Relaxed structures from a DFT study of ZrCl4 adsorbed on hydroxylated α-Al2O3(1-102), with 4.1 terminal OH and 4.1 bridging OH per nm²

They can include metastable forms and reference structures, such as a clean host or a free molecule. Learned potentials proposed many of the starting structures, and made any amorphous part.

A slab (Al60Cl4H20O100Zr), relaxed in r2SCAN+rVV10 with the first 65 atoms held:
185
Lattice="10.7983 0 0 0.6738 11.2722 0 0 0 34" pbc="T T F"
H 9.309 0.597 5
H 5.128 2.852 5.002
H 0.938 5.106 5
H 7.551 7.364 5.001
H 3.372 9.616 5.002
O 9.184 0.006 5.743
O 5 2.26 5.744
O 0.815 4.515 5.743
O 7.428 6.771 5.744
O 3.245 9.024 5.744
H 6.199 1.309 6.363
H 2.016 3.564 6.362
H 8.631 5.818 6.363
H 4.444 8.073 6.362
H 11.059 10.328 6.363
O 6.59 0.655 7.027
O 2.405 2.909 7.026
O 9.019 5.164 7.027
O 4.834 7.418 7.027
O 0.65 9.673 7.026
O 1.938 0.255 7.116
O 8.552 2.51 7.116
O 4.368 4.764 7.116
O 10.981 7.018 7.116
O 6.796 9.273 7.116
Al 8.48 0.653 7.254
Al 4.296 2.907 7.255
Al 10.91 5.162 7.255
Al 6.725 7.416 7.255
Al 2.541 9.671 7.255
Al 1.013 1.689 7.575
Al 7.627 3.944 7.575
Al 3.443 6.198 7.575
Al 10.056 8.452 7.575
Al 5.872 10.707 7.576
O 10.252 0.896 8.113
O 4.387 1.123 8.067
O 6.068 3.151 8.114
O 0.202 3.378 8.067
O 1.883 5.405 8.114
O 6.816 5.633 8.067
O 8.497 7.659 8.114
O 2.631 7.887 8.067
O 4.312 9.914 8.114
O 9.245 10.141 8.067
Al 2.867 0.288 8.807
Al 9.481 2.543 8.807
Al 5.297 4.797 8.807
Al 1.112 7.052 8.807
Al 7.726 9.306 8.807
Al 6.195 1.466 8.877
Al 2.01 3.721 8.877
Al 8.624 5.976 8.878
Al 4.439 8.23 8.877
Al 11.053 10.484 8.877
O 7.992 1.322 9.22
O 1.819 1.793 9.235
O 3.807 3.576 9.22
O 8.433 4.047 9.235
O 10.421 5.831 9.22
O 4.249 6.301 9.235
O 6.236 8.085 9.22
O 10.862 8.556 9.235
O 2.051 10.34 9.22
O 6.678 10.811 9.236
O 10.098 2.158 10.534
O 5.905 4.412 10.541
O 1.726 6.66 10.542
O 8.339 8.917 10.534
O 4.157 11.171 10.536
O 5.491 1.728 10.559
O 1.31 3.978 10.561
O 7.919 6.23 10.555
O 3.737 8.477 10.559
O 10.352 10.74 10.552
Al 8.587 0.923 10.898
Al 1.108 2.061 10.927
Al 4.403 3.189 10.905
Al 7.713 4.318 10.928
Al 11.021 5.439 10.905
Al 3.533 6.57 10.932
Al 6.827 7.685 10.902
Al 10.152 8.819 10.929
Al 2.651 9.934 10.899
Al 5.963 11.074 10.93
O 7.095 0.095 11.628
O 1.234 0.348 11.601
O 2.913 2.354 11.634
O 7.844 2.605 11.607
O 9.527 4.605 11.624
O 3.662 4.862 11.629
O 5.339 6.858 11.646
O 10.278 7.111 11.616
O 1.161 9.106 11.626
O 6.08 9.361 11.616
Al 3.035 0.635 12.304
Al 6.349 1.782 12.329
Al 9.652 2.898 12.299
Al 2.169 4.028 12.346
Al 5.465 5.152 12.34
Al 8.786 6.281 12.335
Al 1.284 7.401 12.337
Al 7.902 9.647 12.299
Al 11.216 10.786 12.325
Al 4.596 8.522 12.363
O 4.846 0.551 12.697
O 9.454 0.977 12.665
O 0.663 2.799 12.708
O 5.263 3.238 12.698
O 7.276 5.049 12.703
O 1.084 5.482 12.699
O 3.096 7.301 12.718
O 7.683 7.73 12.67
O 9.71 9.556 12.688
O 3.511 9.983 12.68
O 2.322 0.904 13.987
O 6.956 1.385 14.012
O 8.939 3.155 13.998
O 2.781 3.64 14.035
O 9.379 5.883 14.007
O 0.601 7.664 14.039
O 7.169 9.911 13.972
O 1.014 10.398 13.995
O 4.788 5.428 14.064
O 5.178 8.105 14.081
Al 8.766 1.223 14.337
Al 5.451 0.12 14.404
Al 1.251 2.364 14.425
Al 4.588 3.518 14.398
Al 7.899 4.666 14.423
Al 0.383 5.771 14.387
Al 6.993 7.986 14.357
Al 10.341 9.158 14.419
Al 2.793 10.232 14.36
Al 3.687 6.901 14.452
O 0.51 4.054 15.15
O 7.119 6.311 15.127
O 8.794 8.338 15.107
O 4.611 10.599 15.113
O 9.536 10.832 15.094
O 10.533 1.569 15.162
O 4.693 1.816 15.154
O 6.379 3.784 15.17
O 2.192 6.071 15.207
O 2.953 8.563 15.16
Al 8 10.008 15.631
Al 3.129 0.987 15.654
Al 9.733 3.265 15.662
Al 5.646 5.447 15.801
Al 1.392 7.802 15.834
Al 6.494 1.981 15.858
Al 2.315 4.231 15.852
Al 8.861 6.58 15.963
Al 4.725 8.879 15.989
Al 11.303 11.059 15.987
O 6.387 0.161 16.068
O 2.185 2.408 16.093
O 8.817 4.705 16.11
O 11.186 9.239 16.084
O 8.333 2.051 16.237
O 10.731 6.535 16.169
O 6.604 8.787 16.18
O 2.405 11.046 16.19
O 4.123 4.391 16.298
O 4.574 6.926 16.285
H 8.751 1.376 16.881
H 11.011 5.957 16.901
H 7.073 8.178 16.867
H 2.853 10.434 16.879
H 4.946 3.033 17.344
O 8.307 7.398 17.448
O 9.912 0.467 17.475
O 5.678 2.393 17.525
O 1.834 4.823 17.531
O 4.137 9.678 17.453
Cl 6.315 5.247 18.009
Zr 3.736 5.851 18.022
Cl 1.922 7.657 18.072
H 6.18 2.823 18.231
H 1.76 4.096 18.165
H 8.045 6.892 18.219
H 4.112 9.229 18.304
H 10.492 11.195 18.258
Cl 3.693 4.007 19.629
Cl 4.583 7.341 19.741

A slab (Al60Cl4H20O100Zr), relaxed in r2SCAN+rVV10 with the first 65 atoms held:
185
Lattice="10.7983 0 0 0.6738 11.2722 0 0 0 34" pbc="T T F"
H 9.309 0.597 5
H 5.128 2.852 5.002
H 0.938 5.106 5
H 7.551 7.364 5.001
H 3.372 9.616 5.002
O 9.184 0.006 5.743
O 5 2.26 5.744
O 0.815 4.515 5.743
O 7.428 6.771 5.744
O 3.245 9.024 5.744
H 6.199 1.309 6.363
H 2.016 3.564 6.362
H 8.631 5.818 6.363
H 4.444 8.073 6.362
H 11.059 10.328 6.363
O 6.59 0.655 7.027
O 2.405 2.909 7.026
O 9.019 5.164 7.027
O 4.834 7.418 7.027
O 0.65 9.673 7.026
O 1.938 0.255 7.116
O 8.552 2.51 7.116
O 4.368 4.764 7.116
O 10.981 7.018 7.116
O 6.796 9.273 7.116
Al 8.48 0.653 7.254
Al 4.296 2.907 7.255
Al 10.91 5.162 7.255
Al 6.725 7.416 7.255
Al 2.541 9.671 7.255
Al 1.013 1.689 7.575
Al 7.627 3.944 7.575
Al 3.443 6.198 7.575
Al 10.056 8.452 7.575
Al 5.872 10.707 7.576
O 10.252 0.896 8.113
O 4.387 1.123 8.067
O 6.068 3.151 8.114
O 0.202 3.378 8.067
O 1.883 5.405 8.114
O 6.816 5.633 8.067
O 8.497 7.659 8.114
O 2.631 7.887 8.067
O 4.312 9.914 8.114
O 9.245 10.141 8.067
Al 2.867 0.288 8.807
Al 9.481 2.543 8.807
Al 5.297 4.797 8.807
Al 1.112 7.052 8.807
Al 7.726 9.306 8.807
Al 6.195 1.466 8.877
Al 2.01 3.721 8.877
Al 8.624 5.976 8.878
Al 4.439 8.23 8.877
Al 11.053 10.484 8.877
O 7.992 1.322 9.22
O 1.819 1.793 9.235
O 3.807 3.576 9.22
O 8.433 4.047 9.235
O 10.421 5.831 9.22
O 4.249 6.301 9.235
O 6.236 8.085 9.22
O 10.862 8.556 9.235
O 2.051 10.34 9.22
O 6.678 10.811 9.236
O 10.095 2.149 10.537
O 5.911 4.403 10.537
O 1.726 6.665 10.534
O 8.336 8.924 10.542
O 4.157 11.172 10.539
O 5.493 1.715 10.56
O 1.309 3.977 10.553
O 7.92 6.239 10.557
O 3.739 8.487 10.558
O 10.35 10.737 10.56
Al 8.587 0.922 10.905
Al 1.109 2.057 10.93
Al 4.405 3.174 10.898
Al 7.721 4.311 10.931
Al 11.015 5.434 10.899
Al 3.534 6.568 10.927
Al 6.833 7.699 10.904
Al 10.144 8.828 10.929
Al 2.65 9.945 10.905
Al 5.963 11.075 10.928
O 1.235 0.347 11.619
O 2.918 2.344 11.625
O 7.838 2.594 11.612
O 9.524 4.602 11.615
O 3.664 4.853 11.605
O 5.342 6.858 11.626
O 10.273 7.118 11.606
O 1.157 9.115 11.635
O 6.093 9.374 11.63
O 7.096 0.094 11.651
Al 3.039 0.64 12.325
Al 6.357 1.761 12.346
Al 9.66 2.888 12.301
Al 2.166 4.029 12.328
Al 5.465 5.144 12.305
Al 8.78 6.294 12.326
Al 1.28 7.401 12.31
Al 4.598 8.531 12.342
Al 7.894 9.66 12.346
Al 11.215 10.788 12.346
O 4.853 0.542 12.713
O 9.443 0.965 12.688
O 0.673 2.79 12.69
O 5.272 3.216 12.692
O 7.272 5.057 12.689
O 1.075 5.485 12.675
O 3.087 7.299 12.696
O 7.693 7.756 12.694
O 9.705 9.558 12.717
O 3.521 9.994 12.686
O 2.383 0.903 14.035
O 8.941 3.171 13.956
O 2.764 3.635 13.999
O 4.74 5.396 13.996
O 9.376 5.89 13.996
O 0.563 7.662 14.009
O 5.194 8.131 14.012
O 1.032 10.397 14.022
O 6.94 1.34 14.071
O 7.205 9.941 14.089
Al 5.423 0.126 14.428
Al 8.78 1.223 14.399
Al 1.308 2.392 14.419
Al 4.537 3.473 14.357
Al 7.918 4.681 14.4
Al 0.358 5.742 14.354
Al 3.691 6.902 14.422
Al 6.981 8.009 14.381
Al 10.3 9.136 14.438
Al 2.858 10.271 14.378
O 10.595 1.548 15.115
O 0.481 4.062 15.107
O 7.117 6.314 15.104
O 2.933 8.556 15.104
O 4.742 1.809 15.185
O 6.376 3.859 15.155
O 2.159 6.079 15.171
O 8.793 8.303 15.194
O 4.648 10.573 15.204
O 9.561 10.802 15.151
Al 9.719 3.239 15.637
Al 5.572 5.526 15.639
Al 1.379 7.769 15.682
Al 3.157 1.021 15.835
Al 6.609 2.135 15.811
Al 8.062 9.941 15.819
Al 11.39 11.035 15.835
Al 2.213 4.309 15.975
Al 8.853 6.521 16.018
Al 4.66 8.755 16.004
O 8.405 2.021 16.12
O 2.164 2.475 16.085
O 8.806 4.681 16.087
O 4.61 6.914 16.091
O 11.247 9.207 16.114
O 4.145 4.291 16.205
O 10.746 6.565 16.245
O 6.542 8.771 16.245
O 2.416 11.023 16.188
O 6.383 0.173 16.301
H 4.394 3.65 16.892
H 11.146 5.902 16.897
H 6.918 8.073 16.889
H 2.803 10.342 16.863
H 9.357 1.121 17.169
O 10.139 0.552 17.463
O 1.546 4.953 17.495
O 7.93 6.959 17.479
O 3.763 9.265 17.454
O 6.135 2.458 17.568
H 6.791 3.002 18.023
Cl 3.72 1.002 18.123
Cl 8.674 9.852 18.095
H 10.463 11.218 18.133
H 1.461 4.394 18.268
H 8.327 7.215 18.312
H 4.159 9.43 18.313
Zr 6.175 0.403 18.353
Cl 7.698 1.454 19.869
Cl 5.925 10.099 19.918

A slab (Al60Cl4H20O100Zr), relaxed in r2SCAN+rVV10 with the first 65 atoms held:
185
Lattice="10.7983 0 0 0.6738 11.2722 0 0 0 34" pbc="T T F"
H 9.309 0.597 5
H 5.128 2.852 5.002
H 0.938 5.106 5
H 7.551 7.364 5.001
H 3.372 9.616 5.002
O 9.184 0.006 5.743
O 5 2.26 5.744
O 0.815 4.515 5.743
O 7.428 6.771 5.744
O 3.245 9.024 5.744
H 6.199 1.309 6.363
H 2.016 3.564 6.362
H 8.631 5.818 6.363
H 4.444 8.073 6.362
H 11.059 10.328 6.363
O 6.59 0.655 7.027
O 2.405 2.909 7.026
O 9.019 5.164 7.027
O 4.834 7.418 7.027
O 0.65 9.673 7.026
O 1.938 0.255 7.116
O 8.552 2.51 7.116
O 4.368 4.764 7.116
O 10.981 7.018 7.116
O 6.796 9.273 7.116
Al 8.48 0.653 7.254
Al 4.296 2.907 7.255
Al 10.91 5.162 7.255
Al 6.725 7.416 7.255
Al 2.541 9.671 7.255
Al 1.013 1.689 7.575
Al 7.627 3.944 7.575
Al 3.443 6.198 7.575
Al 10.056 8.452 7.575
Al 5.872 10.707 7.576
O 10.252 0.896 8.113
O 4.387 1.123 8.067
O 6.068 3.151 8.114
O 0.202 3.378 8.067
O 1.883 5.405 8.114
O 6.816 5.633 8.067
O 8.497 7.659 8.114
O 2.631 7.887 8.067
O 4.312 9.914 8.114
O 9.245 10.141 8.067
Al 2.867 0.288 8.807
Al 9.481 2.543 8.807
Al 5.297 4.797 8.807
Al 1.112 7.052 8.807
Al 7.726 9.306 8.807
Al 6.195 1.466 8.877
Al 2.01 3.721 8.877
Al 8.624 5.976 8.878
Al 4.439 8.23 8.877
Al 11.053 10.484 8.877
O 7.992 1.322 9.22
O 1.819 1.793 9.235
O 3.807 3.576 9.22
O 8.433 4.047 9.235
O 10.421 5.831 9.22
O 4.249 6.301 9.235
O 6.236 8.085 9.22
O 10.862 8.556 9.235
O 2.051 10.34 9.22
O 6.678 10.811 9.236
O 10.094 2.154 10.535
O 5.914 4.407 10.537
O 1.728 6.666 10.534
O 8.335 8.919 10.542
O 4.156 11.17 10.541
O 5.493 1.714 10.559
O 1.309 3.977 10.552
O 7.92 6.236 10.561
O 3.739 8.487 10.559
O 10.348 10.739 10.555
Al 8.582 0.923 10.902
Al 1.109 2.057 10.929
Al 4.407 3.17 10.899
Al 7.721 4.311 10.931
Al 11.014 5.431 10.899
Al 3.537 6.568 10.926
Al 6.832 7.698 10.907
Al 10.143 8.826 10.928
Al 2.652 9.949 10.904
Al 5.963 11.079 10.932
O 7.095 0.096 11.645
O 1.235 0.349 11.615
O 2.917 2.343 11.626
O 7.837 2.598 11.618
O 9.523 4.603 11.63
O 3.664 4.856 11.602
O 5.342 6.861 11.63
O 10.271 7.113 11.608
O 1.158 9.114 11.621
O 6.091 9.371 11.626
Al 3.04 0.639 12.335
Al 9.658 2.885 12.302
Al 2.173 4.022 12.327
Al 5.467 5.143 12.301
Al 8.775 6.293 12.335
Al 1.282 7.405 12.295
Al 4.598 8.538 12.339
Al 7.895 9.659 12.339
Al 11.215 10.791 12.333
Al 6.354 1.758 12.364
O 4.852 0.539 12.719
O 9.44 0.969 12.672
O 0.668 2.792 12.691
O 5.269 3.218 12.682
O 7.275 5.061 12.702
O 1.083 5.484 12.666
O 3.091 7.305 12.701
O 7.69 7.747 12.708
O 9.707 9.556 12.703
O 3.513 9.992 12.695
O 2.357 0.903 14.038
O 8.925 3.153 13.979
O 2.773 3.633 13.998
O 4.755 5.409 13.983
O 9.381 5.888 14.02
O 0.572 7.666 13.99
O 5.205 8.145 14.022
O 1.012 10.395 14.004
O 6.935 1.344 14.084
O 7.226 9.945 14.053
Al 0.397 5.733 14.342
Al 8.749 1.222 14.358
Al 1.3 2.394 14.422
Al 4.554 3.466 14.36
Al 7.882 4.636 14.411
Al 3.68 6.87 14.412
Al 7.009 8.033 14.419
Al 10.334 9.174 14.42
Al 2.811 10.284 14.382
Al 5.445 0.135 14.452
O 10.552 1.574 15.113
O 6.371 3.838 15.126
O 0.495 4.065 15.096
O 2.938 8.567 15.139
O 9.552 10.817 15.12
O 4.715 1.8 15.167
O 2.172 6.075 15.15
O 7.128 6.324 15.173
O 8.811 8.286 15.185
O 4.615 10.583 15.199
Al 9.759 3.242 15.633
Al 5.556 5.505 15.647
Al 1.371 7.773 15.653
Al 3.152 1.036 15.837
Al 4.737 8.739 15.829
Al 8.08 9.955 15.79
Al 8.93 6.512 15.869
Al 6.483 2.109 15.998
Al 2.26 4.296 15.985
Al 11.289 11.085 15.961
O 2.149 2.475 16.088
O 8.818 4.669 16.093
O 4.604 6.918 16.08
O 11.253 9.212 16.102
O 8.364 2.021 16.183
O 4.163 4.286 16.193
O 10.78 6.553 16.198
O 6.535 8.919 16.233
O 2.36 11.046 16.172
O 6.336 0.158 16.291
H 8.835 1.403 16.867
H 4.597 3.677 16.879
H 0.382 5.9 16.87
H 2.631 10.467 16.905
O 10.044 0.613 17.451
O 5.931 2.909 17.482
O 1.552 4.983 17.472
O 4.273 9.29 17.536
O 8.381 6.669 17.691
H 8.112 5.798 18.014
Cl 8.742 9.673 17.966
Zr 6.187 10.266 17.98
Cl 3.721 0.856 18.055
H 7.832 7.356 18.128
H 4.213 8.521 18.12
H 9.767 0.088 18.204
H 5.847 2.418 18.305
H 1.477 4.452 18.266
Cl 6.22 8.236 19.447
Cl 6.291 0.366 19.817

A slab (Al60Cl4H20O100Zr), relaxed in r2SCAN+rVV10 with the first 65 atoms held:
185
Lattice="10.7983 0 0 0.6738 11.2722 0 0 0 34" pbc="T T F"
H 9.309 0.597 5
H 5.128 2.852 5.002
H 0.938 5.106 5
H 7.551 7.364 5.001
H 3.372 9.616 5.002
O 9.184 0.006 5.743
O 5 2.26 5.744
O 0.815 4.515 5.743
O 7.428 6.771 5.744
O 3.245 9.024 5.744
H 6.199 1.309 6.363
H 2.016 3.564 6.362
H 8.631 5.818 6.363
H 4.444 8.073 6.362
H 11.059 10.328 6.363
O 6.59 0.655 7.027
O 2.405 2.909 7.026
O 9.019 5.164 7.027
O 4.834 7.418 7.027
O 0.65 9.673 7.026
O 1.938 0.255 7.116
O 8.552 2.51 7.116
O 4.368 4.764 7.116
O 10.981 7.018 7.116
O 6.796 9.273 7.116
Al 8.48 0.653 7.254
Al 4.296 2.907 7.255
Al 10.91 5.162 7.255
Al 6.725 7.416 7.255
Al 2.541 9.671 7.255
Al 1.013 1.689 7.575
Al 7.627 3.944 7.575
Al 3.443 6.198 7.575
Al 10.056 8.452 7.575
Al 5.872 10.707 7.576
O 10.252 0.896 8.113
O 4.387 1.123 8.067
O 6.068 3.151 8.114
O 0.202 3.378 8.067
O 1.883 5.405 8.114
O 6.816 5.633 8.067
O 8.497 7.659 8.114
O 2.631 7.887 8.067
O 4.312 9.914 8.114
O 9.245 10.141 8.067
Al 2.867 0.288 8.807
Al 9.481 2.543 8.807
Al 5.297 4.797 8.807
Al 1.112 7.052 8.807
Al 7.726 9.306 8.807
Al 6.195 1.466 8.877
Al 2.01 3.721 8.877
Al 8.624 5.976 8.878
Al 4.439 8.23 8.877
Al 11.053 10.484 8.877
O 7.992 1.322 9.22
O 1.819 1.793 9.235
O 3.807 3.576 9.22
O 8.433 4.047 9.235
O 10.421 5.831 9.22
O 4.249 6.301 9.235
O 6.236 8.085 9.22
O 10.862 8.556 9.235
O 2.051 10.34 9.22
O 6.678 10.811 9.236
O 10.095 2.153 10.534
O 5.913 4.408 10.536
O 1.729 6.667 10.534
O 8.334 8.921 10.541
O 4.155 11.169 10.542
O 5.492 1.714 10.559
O 1.309 3.977 10.552
O 7.92 6.237 10.559
O 3.739 8.487 10.561
O 10.348 10.739 10.555
Al 8.582 0.922 10.902
Al 1.109 2.056 10.929
Al 4.407 3.171 10.899
Al 7.719 4.31 10.93
Al 11.016 5.432 10.898
Al 3.538 6.57 10.927
Al 6.832 7.698 10.905
Al 10.142 8.827 10.928
Al 2.652 9.948 10.904
Al 5.962 11.079 10.932
O 7.094 0.095 11.646
O 1.235 0.348 11.616
O 2.917 2.343 11.625
O 7.836 2.597 11.615
O 9.525 4.603 11.627
O 3.664 4.857 11.601
O 5.342 6.863 11.634
O 10.273 7.114 11.607
O 1.158 9.114 11.624
O 6.091 9.371 11.629
Al 3.039 0.638 12.336
Al 9.657 2.884 12.299
Al 2.173 4.023 12.325
Al 5.465 5.144 12.304
Al 8.778 6.291 12.329
Al 1.283 7.407 12.299
Al 4.598 8.537 12.346
Al 7.894 9.661 12.339
Al 11.215 10.79 12.335
Al 6.352 1.759 12.363
O 4.851 0.538 12.718
O 9.439 0.967 12.67
O 0.667 2.792 12.688
O 5.266 3.22 12.68
O 7.276 5.06 12.697
O 1.085 5.486 12.665
O 3.092 7.307 12.708
O 7.692 7.747 12.697
O 9.705 9.558 12.703
O 3.513 9.991 12.699
O 2.357 0.9 14.038
O 8.924 3.148 13.972
O 2.77 3.635 13.995
O 4.752 5.412 13.987
O 9.385 5.894 14.011
O 0.57 7.664 13.998
O 5.21 8.149 14.034
O 1.01 10.392 14.007
O 6.933 1.342 14.081
O 7.217 9.937 14.064
Al 0.396 5.732 14.337
Al 8.749 1.222 14.357
Al 1.298 2.395 14.419
Al 4.549 3.469 14.36
Al 7.88 4.63 14.403
Al 3.68 6.873 14.425
Al 7.017 8.027 14.396
Al 10.328 9.175 14.423
Al 2.812 10.28 14.387
Al 5.442 0.137 14.452
O 10.549 1.575 15.107
O 6.367 3.836 15.113
O 0.493 4.068 15.093
O 2.939 8.563 15.15
O 9.549 10.82 15.127
O 4.709 1.8 15.159
O 2.163 6.078 15.162
O 7.122 6.325 15.152
O 8.808 8.293 15.17
O 4.622 10.58 15.207
Al 9.756 3.244 15.631
Al 5.558 5.496 15.655
Al 1.364 7.774 15.662
Al 3.147 1.038 15.833
Al 8.076 9.956 15.802
Al 8.923 6.491 15.858
Al 4.744 8.74 15.852
Al 6.48 2.115 15.989
Al 2.26 4.295 15.987
Al 11.29 11.089 15.963
O 2.143 2.476 16.083
O 8.816 4.67 16.069
O 4.614 6.917 16.093
O 11.246 9.214 16.11
O 8.359 2.023 16.179
O 4.16 4.283 16.189
O 10.762 6.56 16.236
O 2.362 11.044 16.169
O 6.329 0.163 16.285
O 6.553 8.899 16.299
H 8.828 1.415 16.867
H 4.608 3.671 16.878
H 0.381 5.885 16.881
H 2.642 10.465 16.901
H 7.376 7.555 17.339
O 10.065 0.636 17.448
O 5.893 2.915 17.454
O 1.542 4.976 17.474
O 8.097 6.901 17.521
O 4.264 9.332 17.532
Cl 8.743 9.755 18.007
Zr 6.167 10.362 18.022
Cl 3.678 0.895 18.072
H 9.807 0.132 18.221
H 8.592 7.303 18.248
H 4.19 8.606 18.165
H 5.869 2.465 18.304
H 1.447 4.43 18.257
Cl 6.123 8.516 19.629
Cl 6.339 0.579 19.742
